Simulation summary

When an ordered monolayer of the phosphonic acid C7H9O3P (R-PO(OH)2 → RPO3H* + ½ H2, R = benzyl) on clean Rh(111) (grafting density 3.22 molecules/nm², 1 per simulation cell) is calculated with r2SCAN+rVV10 on rev-vdW-DF2 geometries (remark: not checked against measurements), the reaction energy per molecule (from the uncoated surface and the gas, negative if favourable) is -2.15 eV and the work function of the uncoated surface is 5.25 eV.
When the gas-phase ion-pair formation e⁻ + InCl2(hmds) → InCl(hmds)⁺ + Cl⁻ + e⁻ (hmds: bis(trimethylsilyl)amido) is calculated with PBE0-D3(BJ)//ωB97X-D3(BJ) (remark: not checked against measurements), the thermochemical threshold energy at 0 K is 6.89 eV.
We ran r2SCAN with HSE06 band edges on the point defect Rh_Y in rhombohedral yttrium oxyfluoride and found that its zero phonon line (electron capture at charge 0) is 3.72 eV, its relaxation energy (electron capture at charge 0) is 1.86 eV, its mean phonon energy (electron capture at charge 0) is 44 meV, its classical barrier to nonradiative capture (electron capture at charge 0) is 0.47 eV and its emission width at 300 K (electron capture at charge 0) is 0.81 eV.
We ran rev-vdW-DF2 on an ordered monolayer of the amine C10H6F17N (R-NH2 → RNH2*, R = 1H,1H,2H,2H-perfluorodecyl) on bare RuAl(110) (remark: this kind of calculation missed its lab check; r2SCAN+rVV10's magnetism here may be an artefact) and found that its packing density with the lowest energy per molecule (out of 2.28, 2.66 and 3.19) is 2.28 molecules/nm².
When the etch step SF4(g) → F (on 1 Al) + SF3 (on 1 O) (SF4 breaking its S-F bond) on amorphous Al2O3 (bare surface) (1.11 nm² supercell) is calculated with RPBE//r2SCAN+rVV10 (remark: not checked against measurements; one patch of a glass that a learned potential made), the reaction energy (from the separated reactants to the product) is -1.46 eV.
When the reaction Ni(CO)4* → Ni(CO)3* + CO* on Al/Ni-terminated NiAl(110) precovered with 10.7 H per nm² (0.94 nm² cell) is calculated with optB88-vdW//rev-vdW-DF2 (remark: the same calculation in rev-vdW-DF2 missed its lab check on clean surfaces' barriers; the saddle has no imaginary mode on a rigid slab; the layer rearranges into a higher form than its reference, and a lower one may exist; any barrier to entering the layer is left out), the energy of the transition state relative to the gas-phase reactant is -0.40 eV.
When an interstitial F atom next to a vanadium-on-Si substitution in 4H-silicon carbide (most stable geometry for each charge state) is calculated with HSE06 hybrid DFT (remark: not checked against measurements), the lowest principal value of the elastic dipole (positive if it expands the crystal) (charge -2, Fermi level at the valence band top) is 17.3 eV, the middle principal value of the elastic dipole (positive if it expands the crystal) (charge -2, Fermi level at the valence band top) is 19.1 eV and the highest principal value of the elastic dipole (positive if it expands the crystal) (charge -2, Fermi level at the valence band top) is 27.0 eV.
We ran r2SCAN on HSE06 geometries on the (Nb_Zr–Cl_O) defect complex in baddeleyite (zirconia) (charge +1, spin 1/2, on the O site with 3 Zr at a mean 2.09 Å, about C1 symmetry, nucleus: Zr with 7 O at 2.05 to 2.26 Å, 3.48 Å from the atom with the most spin) and found that its net spin on the atom (in its Voronoi cell) is 0.007 electrons.
We ran PBEsol on r2SCAN geometries on Nb substituted at the Ti position in non-crystalline Ti47N33O20 (unweighted average over sites) (remark: not checked against measurements; a learned potential made the glass) and found that its substitution energy (against bulk Nb and bulk Ti) is 1.14 eV.
We ran r2SCAN meta-GGA on interstitial O near the interface of SiO2 on Si0.75Ge0.25(001) strained to Si (1.7 Å into the Si0.75Ge0.25 from interface 1, bonded to 3 Si at charge +2, bonded to 2 Si at charge 0, Fermi level at the VBM of Si0.75Ge0.25, against O2 molecules) (remark: one site in one model; its rebonding leaves an atom further out short of a bond; not checked against measurements) and found that its formation energy (charge +1) is -2.95 eV.
When a C atom (bonded to 4 Si at 1.83 to 2.18 Å; 3.1 Å from the defect's centre; 1.3 Å into the 4H-SiC from the interface at the Si face (0001) of 4H-SiC) at a C vacancy (charge -2; 3.8 Å into the 4H-SiC from the interface at the Si face (0001) of 4H-SiC) in a stack of SiO2 on the polar faces of 4H-SiC is calculated with PBEsol ΔSCF on HSE06 geometries (remark: atoms' shifts narrowly missed their lab check; one small model of the interface), the core-level C 1s binding-energy shift (relative to the same atom without the defect) is -1.35 eV, the initial-state part of the C 1s shift (relative to the same atom without the defect) is -1.15 eV and the final-state (screening) part of the C 1s shift (relative to the same atom without the defect) is -0.20 eV.
We ran r2SCAN with a full core hole on an O atom (neighbours In at 2.06 Å (which has 4 O), In at 2.06 Å (5 O), In at 2.12 Å (6 O)) in a-InGaO (In:Ga = 2:1) (no defects, quench #7, broadening = 1 eV, energy calibrated to expt. ZnO peak) (remark: such values missed their lab check; a learned potential made the glass) and found that its onset of the O K-edge absorption (where the cross-section reaches 0.25 Mb) is 531.28 eV, its centroid of the O K-edge absorption (over 528 to 548 eV) is 538.44 eV, its peak energy of the O K-edge absorption (1st of 4 peaks) is 532.5 eV, its peak energy of the O K-edge absorption (2nd of 4 peaks) is 535.3 eV, its peak energy of the O K-edge absorption (3rd of 4 peaks) is 537.9 eV and its peak energy of the O K-edge absorption (4th of 4 peaks) is 545.8 eV.
When CH3OH adsorbed on Ru(0001) precovered with 1.3 dmbd per nm² (1.59 nm² cell, dmbd: 2,3-dimethylbutadiene) is calculated with r2SCAN+rVV10//rev-vdW-DF2 (remark: the same calculation in rev-vdW-DF2 missed its lab check on clean surfaces), the adsorption energy (negative if bound) is -0.78 eV.
We ran HSE06 hybrid DFT on the point defect Au_Mg in orthorhombic ordered Mg0.5Zn0.5O (Pmc2_1, #26) (ordered alloy) (remark: spin-orbit coupling matters here, and is left out; less sure for a partly filled d or f shell; the host's gap may be too narrow) and found that its transition level above valence band (+1/0) is 1.15 eV, its transition level below conduction band (+1/0) is 2.72 eV, its transition level above valence band (0/-1) is 2.07 eV and its transition level below conduction band (0/-1) is 1.80 eV.
When gaseous Pt(NH2)2(CO)2 is calculated with ωB97X-D3(BJ), the dipole moment is 2.11 D.
When thermal ALD of NiSi on Ni/Si-terminated NiSi(010) (axes b < a < c) from Ni(CH2CHCH2)2, then SiH3N(CH3)2 (doses: 10 Pa for 2 s then 100 Pa for 10 s, with 5 s purges) is calculated with a mean-field microkinetic model on rev-vdW-DF2 (worse than guessing on published processes) (remark: this model missed its lab check; growth from the precursor alone may be false; the precursor already loosens a ligand as it lands; the model has no sink for the precursor's carbon, so any that stays limits growth; saturation is unsure, as dense layers rebuild the surface; by-products leave only because the model's crowding weakens their binding; unlimited, CVD-like growth from an endless supply of gas, off the film's composition, with solid C favoured), the net Ni growth per cycle (300 °C) is 140 atoms/nm², the net Si growth per cycle (300 °C) is 280 atoms/nm², the net Ni growth per cycle (400 °C) is 12000 atoms/nm² and the net Si growth per cycle (400 °C) is 24000 atoms/nm².